Computed values

GaAl2BN4 (I-4), (100) surface, 4.2 Å film by mTASK -> E_vac − E_VBM 5.1 eV
Ni2Ge (dinickel germanide) (P6_3/mmc), Al_{Ni} (14-fold site), 4.17% Al by WC -> average DOS within approximately ±0.4 eV of the Fermi level 0.548 states/eV per atom
Ca2Rh4InGa3 (C222), La_{Ca}, 1 in 6 by mBEEF -> average DOS within approximately ±0.4 eV of the Fermi level 0.405 states/eV per atom
TaRu3 (P63/mmc), (0001) surface, 4.3 Å film by r2SCAN+D3(BJ)-ATM -> E_surf 2.6 J m-2
BaCa3Se4 (P4/mmm), (110) surface, 15.3 Å film by rev-vdW-DF2 -> electron affinity 2.5 eV
Ta5MoPt10 (Immm) by PBEsol -> formation energy per atom -0.6 eV atom⁻¹
SrCaO2 (P4/mmm), neutral Ca_{i}, 32-atom cell by AM05 (remark: doubtful) -> total spin moment m_s of the cell 0.242 μB, maximum local spin moment 0.113 μB
CaMg2Y3(110) surface (P4/mmm), 7.9 Å film by HSE06 -> work function φ 3.3 eV
Cu2CoBr4(101) surface (I-42m), 9.9 Å film by PBEsol+DMFT -> largest persistent d-electron local moment in the paramagnet 2.898 μB, largest instantaneous d-shell magnetic moment 2.919 μB
Zn3SnSe4 (I-42m) by PET-OMAD-S (machine-learned potential) (remark: doubtful: the cell is unstable against strain in DFT) -> elastic tensor component C44 8.13 GPa, ν_H 0.417, aggregate compressional wave velocity V_P 3.584 km/s, transverse elastic wave velocity in the polycrystal 1.353 km/s, Debye temperature (elastic) 155.2 K
GaAl3Sb4 (Cc), Ge_{Al} (site 1 of 3), 1 in 12 by HSE06 -> calculated largest gap near E_F 0.749 eV, calculated energy gap between occupied and unoccupied states 0.000 eV
TiV3C2Ge2 (P3m1), neutral Ge-on-V antisite (site 2 of 3), 32-atom cell, from the pure elements by PBEsol -> E_f 4.5 eV
HfW2C2 (R-3m) by PBEsol -> average DOS within approximately ±0.4 eV of the Fermi level 0.420 states/eV per atom
Ba2CaTcO6 (I4/m) by r2SCAN -> V/N 15 Å³/atom
Fe5Si3 (P6_3/mcm), Pd_{Si}, 16.7% Pd by SCAN+rVV10 -> average DOS within approximately ±0.4 eV of the Fermi level 0.615 states/eV per atom, electron spin polarization in an energy window around E_F -52.34 %, total spin moment m_s of the cell 21.58 μB, maximum local spin moment 2.727 μB
MnAu4Al2 (I4/mmm), neutral Mn vacancy, 28-atom cell by r2SCAN -> average DOS within approximately ±0.4 eV of the Fermi level 0.376 states/eV per atom, electron spin polarization in an energy window around E_F -2.24 %, maximum local spin moment 3.998 μB